| crystal | space group | case | method | remark | adsorption energy difference (H2O minus NH3) at a metal or metalloid cation site [eV] |
|---|---|---|---|---|---|
| (10-12)-oriented quartz-type boron arsenate surface | P3_121 | - | r²SCAN | with the H2O and NH3 split | -0.45 |
| (101)-oriented Sr5Ga6O14 surface | P2_1/c | - | r²SCAN | with the H2O and NH3 split | -0.38 |
| GaVO4 | Cmcm | (110) surface, on: cation | r²SCAN | with the H2O and NH3 split | -0.28 |